Simulation summary

With DFT (PBE), we obtain for inverse trirutile Cr₂WO₆ [P4₂/mnm, No. 136] (magnetic ordering: ferromagnetic) an electronic DOS in a window of about ±0.4 eV centered on the Fermi energy of 0.164 states/eV per atom, a degree of spin polarisation around EF of 66.20 % and a largest on-site spin moment of 2.299 Bohr magnetons. When Cr2WO6 (P42/mnm) is measured, the ordered moment is 2.14 μB (for Cr, 4.2 K).
Calculations on delta-NbN (pressurized to 9 GPa) with revPBE yield a DOS at the Fermi level of 0.466 states/eV per atom and a ⟨vF⟩ of 8.390 10⁵ m/s.